{"formula": "NH-terminated TiN(111) with NH at every N site of the next layer", "case": "reaction N-H* + Ti(OiPr)4 → N-Ti(OiPr)3* + iPrOH (first ligand exchange), cell cross-section 0.93 nm² parallel to the surface", "xc": "r²SCAN+rVV10", "length of the new Ti-N bond in the product [Å]": 2.25}
{"formula": "hydroxylated bixbyite Y2O3(111) surface with a bridging OH density of 3.1 nm⁻²", "case": "reaction O-H* + Y(MeCp)3 → O-Y(MeCp)2* + MeCpH (first ligand exchange), cell cross-section 1.94 nm² parallel to the surface", "xc": "HSE06-D3(BJ)//r²SCAN+rVV10", "remark": "r2SCAN+rVV10 missed its lab check on barriers; a higher saddle may lie on the way", "activation barrier (from the adsorbed state) [eV]": 1.14, "transition-state energy (relative to the separated reactants) [eV]": -0.78, "reverse barrier (from the adsorbed products) [eV]": 0.61}
{"formula": "S_O near the amorphous HfO2/WS2 monolayer heterointerface", "case": "1.3 Å from interface 1 in a-HfO2, coordinated by 3 Hf", "xc": "HSE06+D3(BJ)", "remark": "one site in one model; includes a wider rearrangement of the stack; this method missed its lab check; includes rebonding", "mass-weighted displacement ΔQ between the charge states (+2/0) [amu^½ Å]": 11.7}
{"formula": "OH-terminated α-cristobalite SiO2(101) with 4.9 single Si-OH groups per nm²", "case": "band of the twist of CH2 bonded to C and N (mixed with the rock of CH3 bonded to C; wag of CH2 bonded to C and N; 6 modes per cell) at the reacting site after the step O-H* + Hf(NEt2)4 → O-Hf(NEt2)3* + HNEt2, cell covering 1.6 square nanometres", "xc": "DFT-PBEsol", "remark": "such values missed their lab check in r2SCAN+rVV10; the product may have lower forms", "harmonic wavenumber (intensity-weighted mean) [cm-1]": 1264}
{"formula": "the reaction CH3CH2CH2* → CH3CHCH2* + H* on Al-terminated Ni2Al3(10-11)", "xc": "rev-vdW-DF2", "remark": "not checked against measurements", "reaction energy (each species adsorbed separately) [eV]": -0.19}
{"formula": "isolated Cr adatom on W(110)", "xc": "transition-state theory on r²SCAN+rVV10", "remark": "this method missed its lab check on barriers; functionals disagree on its spin", "rate per path of hopping in the easiest direction (25 °C) [s⁻¹]": 540000, "rate per path of hopping in the easiest direction (100 °C) [s⁻¹]": 1.2e+07, "rate per path of hopping in the easiest direction (250 °C) [s⁻¹]": 4.1e+08, "rate per path of hopping in the easiest direction (400 °C) [s⁻¹]": 2.9e+09}
{"formula": "TaB2", "sg": "P6/mmm", "case": "titanium diffusing by the vacancy mechanism, replacing tantalum, with a tantalum-site vacancy as its partner", "xc": "RPBE on r²SCAN geometries", "remark": "the same calculation in r2SCAN missed its lab check", "activation energy of diffusion at a fixed vacancy concentration [eV]": 6.07}
{"formula": "zinc-blende GaAs", "sg": "F-43m", "case": "Si on As's site next to a vacancy of Ga, net spin 0 μB at charge 0 and 1 μB at charge -1", "xc": "HISS", "remark": "it has rearranged away from the named sites; the same atoms are lower as another defect; one charge is never the lowest (negative U); one vibration describes it poorly; such values missed their lab check", "effective phonon energy (charge 0, along the 0/-1 configuration coordinate) [meV]": 22, "Huang Rhys factor (charge -1, from the geometry of charge 0)": 43, "effective phonon energy (charge -1, along the 0/-1 configuration coordinate) [meV]": 20, "emission width at 0 K (electron capture at charge 0) [eV]": 0.11}
{"formula": "the reaction Rh(acac)(CO)2* → Rh(CO)2* + acac* on Rh(211) precovered with 5.6 Al per nm²", "case": "1.78 nm² cell, acac: acetylacetonate", "xc": "optB88-vdW//rev-vdW-DF2", "remark": "the same calculation in rev-vdW-DF2 missed its lab check on clean surfaces' barriers; the barrier may be too high, as the path starts above the reactants' lowest state; further bonds break past the saddle", "energy of the transition state relative to the gas-phase reactant [eV]": -3.91}
{"formula": "a free-standing (111) film of 5 cation layers cut from cubic (fluorite, Fm-3m) CeO2", "case": "with 3 × (O replaced by 2 F) on each face per 51 Å² cell", "xc": "PBEsol on r²SCAN+rVV10 geometries", "remark": "not checked against measurements", "surface energy (mean of both faces, relative to the crystal and free HF and H2O at 0 K) [J/m2]": -0.32, "energy relative to the bulk cubic (fluorite, Fm-3m) phase and free HF and H2O at 0 K [meV per cation]": -102.2, "energy change from the bare film (per O replaced by 2 F, taking up HF and giving off H2O, negative if favorable) [eV]": -1.218, "magnitude of the difference between its faces' vacuum levels [eV]": 0.00}
{"formula": "YCoGe2", "sg": "Cmcm", "case": "(111) surface orientation, [10-1] transport direction, no grain boundaries, purely diffuse surface scattering", "xc": "r²SCAN + a Boltzmann size-effect model", "remark": "not checked against measurements; its bulk resistivity comes from a calculation that missed its lab check", "square-wire resistivity at 295 K (5 nm wide) [μΩ cm]": 32.1, "square-wire resistivity at 295 K (10 nm wide) [μΩ cm]": 23.6, "square-wire resistivity at 295 K (20 nm wide) [μΩ cm]": 19.4}
{"formula": "OH/Si(111) at 1 ML coverage (one OH on every topmost Si)", "case": "etch step (*Si)3Si(OH) + HF(g) + H2O(g) → (*Si)2SiF(OH) + *SiH + H2O(g) (HF breaking the Si-Si back bond, with H2O as the proton's relay), computational cell spanning 1.15 nm² in the surface plane", "xc": "r²SCAN+rVV10", "zero-point correction to the activation barrier (from the adsorbed state) [eV]": -0.10, "zero-point correction to the transition-state energy (relative to the separated reactants) [eV]": 0.08, "zero-point correction to the co-adsorption energy of both molecules before reaction [eV]": 0.18, "zero-point correction to the reaction energy (from the separated reactants to the separated products) [eV]": 0.05}